SrYAuSe3 (Cmcm) was studied in PET-OMAD-S (machine-learned potential), where its Θ<sub>D</sub> (elastic) equals 184.1 K.
FrInTe2 (P63/mmc) was studied in DFT (LDA), where its Θ<sub>D</sub> (elastic) equals 140.3 K.
Ta<sub>3</sub>Co<sub>5</sub> (Cmmm) was studied in SevenNet-0 (machine-learned potential) (remark: doubtful: it relaxed to a cell whose proportions differ from the given one's by over 8%), where its Θ<sub>D</sub> (elastic) equals 254.9 K.
SnHfO<sub>3</sub> (R3m) was studied in DFT (r2SCAN), where its Θ<sub>D</sub> (elastic) equals 373.7 K.
CsVTeSe<sub>2</sub> (P-1) was studied in MACE-MPA-0 (machine-learned potential), where its Θ<sub>D</sub> (elastic) equals 99.15 K.
Within HSE12s, SrSnNb2O8 (C2/m) is found to have a Θ<sub>D</sub> (elastic) of 343.5 K.
Within DFT-PBEsol, Sn3Si4Ge7 (R3m) is found to have a Θ<sub>D</sub> (elastic) of 330.8 K.
Ta<sub>2</sub>V<sub>4</sub>AsP<sub>5</sub> (Cm) was studied in SevenNet-0 (machine-learned potential), where its Θ<sub>D</sub> (elastic) equals 390.9 K.
Within DFT-PBEsol, Cs<sub>2</sub>Pb<sub>2</sub>O<sub>3</sub> (R-3m) is found to have a Θ<sub>D</sub> (elastic) of 164.6 K.
Within DFT-PBEsol, MgRuPtAl (F-43m) is found to have a Θ<sub>D</sub> (elastic) of 430.3 K.
Within N12, ScGa<sub>2</sub>AlN<sub>4</sub> (Pmm2) is found to have a Θ<sub>D</sub> (elastic) of 607.5 K.
Within DFT-PBEsol, Cs<sub>4</sub>HgP<sub>2</sub> (R-3m) is found to have a Θ<sub>D</sub> (elastic) of 115.8 K.
TaCu2 (I4/mmm) was studied in DFT-PBEsol, where its Θ<sub>D</sub> (elastic) equals 294.7 K.
MgBeZnSe<sub>3</sub> (P3m1) was studied in DFT-PBEsol, where its Θ<sub>D</sub> (elastic) equals 283.4 K.
Ti3Zn2Ga (Cmmm) was studied in DFT-PBEsol, where its Θ<sub>D</sub> (elastic) equals 392.8 K.
MgSc2Sn (P4/mmm) was studied in DFT-PBEsol, where its Θ<sub>D</sub> (elastic) equals 359.5 K.
Al<sub>2</sub>CS (P-4m2) was studied in DFT (LDA), where its Θ<sub>D</sub> (elastic) equals 678.0 K.
Within DFT-PBEsol, Nb<sub>4</sub>AsP<sub>3</sub> (C2) is found to have a Θ<sub>D</sub> (elastic) of 526.4 K.
V<sub>5</sub>Al (Cmmm) was studied in hybrid DFT (HSE06), where its Θ<sub>D</sub> (elastic) equals 504.6 K.
Within DFT-PBEsol, Mg<sub>2</sub>CdZn<sub>3</sub>O<sub>6</sub> (P3m1) is found to have a Θ<sub>D</sub> (elastic) of 525.8 K.
Within DFT-PBEsol, TaWMo<sub>2</sub>As<sub>4</sub> (Amm2) is found to have a Θ<sub>D</sub> (elastic) of 427.1 K.
Ag<sub>5</sub>Pt (Pmmm) was studied in DFT-PBEsol, where its Θ<sub>D</sub> (elastic) equals 240.8 K.
In<sub>2</sub>PdNi (P4/mmm) was studied in vdW-DF2, where its Θ<sub>D</sub> (elastic) equals 168.7 K.
Hg<sub>4</sub>ZnSTe<sub>4</sub> (Cm) was studied in Stillinger-Weber (force field), where its Θ<sub>D</sub> (elastic) equals 153.1 K.
Within DFT-PBEsol, As1 Cl1 I2 Zn3 (Pm) is found to have a Θ<sub>D</sub> (elastic) of 179.1 K.
Within DFT-PBEsol, NiAgAl (Cmcm) is found to have a Θ<sub>D</sub> (elastic) of 314.9 K.
GeHf3O8 (P2/m) was studied in DFT-PBEsol, where its Θ<sub>D</sub> (elastic) equals 517.0 K.
Within DFT (r2SCAN), hcp rhodium is found to have a Θ<sub>D</sub> (elastic) of 412.9 K. When Rh (Fm-3m) is measured, the Debye temperature is 478 K (from elastic constants).
Within DFT-PBEsol, HfTiCN (Pmma) is found to have a Θ<sub>D</sub> (elastic) of 575.0 K.
Within DFT (r2SCAN), Sr<sub>4</sub>GeSn (R-3m) is found to have a Θ<sub>D</sub> (elastic) of 211.7 K.
Within DFT (r2SCAN), BaCu<sub>2</sub> (P6/mmm) is found to have a Θ<sub>D</sub> (elastic) of 208.8 K.
Within HISS, Sn<sub>2</sub>SiGeO<sub>8</sub> (I-4m2) is found to have a Θ<sub>D</sub> (elastic) of 594.3 K.